Computed values

| formula | space group | system | functional | remark | result |
|---|---|---|---|---|---|
| Me2AlCl on Si(111) whose top Si atoms each carry one F | - | molecularly adsorbed at 0.87 per nm² | RPBE-D3//r2SCAN+rVV10 | not checked against measurements; an idealized termination; at best metastable, as a reacted form is lower in r2SCAN+rVV10 | Ead with ½ E([AlMe2Cl]2) as the gas-phase reference 0.33 eV |
| clean W(110) surface | - | surface W atom (bonded to H and 10 W, and to C of the adsorbate; level with the adsorbate-free surface's top heavy atom; one of 3 alike) beside reacted Pt(MeCp)Me3 (split into C8H13Pt (on W) and CH3 (on W)), adsorbed at an areal density of 0.88/nm² | r2SCAN ΔSCF on r2SCAN+rVV10 geometries | its lab check passed, but had no case like this; other products may be lower | W 4f7/2 XPS peak position on a Fermi-referenced binding-energy scale calibrated with one measured line 31.20 eV; tungsten 4f7/2 core-electron binding energy shift (ΔCEBE) from the same level in the substrate -0.20 eV; W 4f7/2 BE shift from the substrate line (initial-state part only) -0.07 eV; W 4f7/2 final-state shift vs. the substrate line -0.13 eV |
| loss of one O atom from adsorbed CO2 to the Ru(0001) surface, leaving CO* and O*, at an oxygen precoverage of 11.8 atoms per nm² | - | slab cell with a surface area of 1.02 nm² | harmonic transition-state theory on optB88-vdW//rev-vdW-DF2 | the same calculation in rev-vdW-DF2 missed its lab check on clean surfaces' barriers | log10 kf(200 °C) in s⁻¹ -3.9; log10 kf(300 °C) in s⁻¹ -1.3; log10 kf(400 °C) in s⁻¹ 0.5; log10 of the reverse rate constant in s⁻¹ at 300 °C, per site at unit coverages -0.1; log10 of the reactive uptake coefficient at 300 °C, excluding site blocking by the layer -13.0 |
| CuAl2 | I4/mcm | Mg migration by the vacancy mechanism, on Al's site, paired with a vacancy of Al | RPBE on r2SCAN geometries | the same calculation in r2SCAN missed its lab check; an upper bound | activation energy of diffusion at a fixed vacancy concentration 0.47 eV |
| t-ZrO2:Zn (P42/nmc) with 3.12% Zn on the cation sublattice and 1.56% charge-compensating V_O on the O sublattice | - | zero stress, one Zr31ZnO63 special quasirandom structure (SQS) | DFT (PBEsol) | the same calculation in r2SCAN+rVV10 missed its lab check | ⟨ε^S⟩, static relative permittivity 49.5; smallest principal component of the clamped static dielectric tensor 20.5; intermediate principal value of the clamped static dielectric tensor 62.7; highest principal static relative permittivity at constant strain 65.2 |
| BPSG oxide with atomic ratios B/Si = 3/14 and P/Si = 2/14 (simulation cell Si28B6P4O75) | - | reaction Si-O + HF → Si-F + H-O of one molecule with one Si-O bond, molecular precursor state at one 126° Si–O–Si bridge selected for a low transition state, bond to be broken 1.63 Å, 4 O on the attacked Si, 2 Si on the leaving O | r2SCAN+rVV10 | the glass is a bond-switching model | leaving-group distance d(Si–O_lg) at the attacked Si 1.66 angstrom; r(Si_attacked–F_molecule) 3.21 angstrom; separation of the migrating hydrogen from the molecule-derived fluorine 0.95 angstrom; O···H distance (leaving atom to transferred atom) 1.81 angstrom |
| 5-layer stack of WS2 in AbA CaC BcB CaC AbA stacking | - | site order: bottom to top, uppercase = anion | DFT (LDA) | not checked against measurements | lattice constant set equal to that of the freestanding monolayer 3.131 angstrom; electrostatic potential of the top vacuum region relative to the bottom one 0.0 mV; P_2D (out of plane, positive upward) 0.000 pC/m |
| the reaction TiCl2* + H* → TiCl* + HCl* on Si-terminated C49-TiSi2(021) (axes a < c < b) | - | - | harmonic transition-state theory on rev-vdW-DF2 | this method missed its lab check on barriers; only an estimate, as no saddle converged | log10 of the forward rate constant in s⁻¹ at 200 °C, per site at unit coverages -1.2; log10 of the forward rate constant in s⁻¹ at 300 °C, per site at unit coverages 1.5; log10 of the forward rate constant in s⁻¹ at 400 °C, per site at unit coverages 3.5; log10 of the reverse rate constant in s⁻¹ at 300 °C, per site at unit coverages 11.9 |